{"compound": "Fe₇Ge", "space_group": "Fm3̄m, no. 225", "method": "HSE06 hybrid DFT", "density of electronic states g(E) within roughly 0.2 eV on either side of the Fermi level [states/eV per atom]": 0.403, "degree of spin polarisation around EF [%]": -57.01, "highest spin moment of any atom [μ_B]": 3.086}